DFT results

- carbon-bridged OSG (SiCOH) with bridging CH2:O = 1:3 (model Si32C16O48H32), reaction Si-C + HCl → Si-Cl + H-C of one molecule with one Si-C bond, one representative site, d(Si–C) = 1.84 Å, attacked Si bound to 3 O + 1 C, leaving C to 2 H + 2 Si, ∠Si–C–X = 105°, 106°, 132°: transition-state theory on r2SCAN+rVV10 (remark: not checked against measurements; the glass is a bond-switching model; no tunnelling or back reaction) log10 prefactor (s⁻¹, incl. ZPE term, 25 °C) 10.7, log10 of the rate constant in s⁻¹ from the pre-reaction complex at 400 °C -3.9, log10 of the reaction rate per bond in s⁻¹ at 400 °C, in equilibrium with the gas at 1 bar -7.7, log10 prefactor (s⁻¹, incl. ZPE term, 400 °C) 11.2, log10 of the rate constant in s⁻¹ from the pre-reaction complex at 900 °C 2.6, log10 of the reaction rate per bond in s⁻¹ at 900 °C, in equilibrium with the gas at 1 bar -1.9
- the intermediate in the aqueous cleavage of the Si-N bond of Si(OH)3-NHSiH3 (a cluster model of silicon nitride) by water (helped by H2SO4), 3 further explicit waters, etchant at 1 mol/L, its parts already together, associative path; at this point: adduct: B3LYP-D4/C-PCM silicon–nitrogen separation along the bond to the leaving group 1.947 Å
- a bilayer of GaSe-type Ga2SSe (Se-Ga-Ga-S from the bottom) on H-MoTe2 midway between AbA BccB and AbA CaaC stacking, sites lettered from the bottom, anions in capitals, strained to a common lattice: rev-vdW-DF2 (remark: not checked against measurements) change in electrostatic potential from the bottom vacuum to the top vacuum -216.3 mV
- HF on the fully Si–H terminated 4H-SiC(0001) surface, molecularly adsorbed at 1.02 per nm²: r2SCAN+rVV10 (remark: not checked against measurements) energy of adsorption, negative when adsorption is favorable -0.11 eV